Calculated properties

- hydroxylated α-cristobalite SiO2(101) (single silanols, 4.9 OH/nm²), reaction O-BH2* + NH3 → O-BH(NH2)* + H2 (co-reactant's ligand exchange; following O-H* + BH3 → O-BH2* + H2; the grafted B is bonded to one O of the surface), 1.63 nm² supercell: HSE06-D3(BJ)//r²SCAN+rVV10 with a CCSD(T) cluster correction (remark: r2SCAN+rVV10 missed its lab check on barriers) Ea (from the adsorbed state) 1.34 eV, barrier height measured from the separated reactants 0.08 eV, reverse barrier height measured from the adsorbed product state 1.36 eV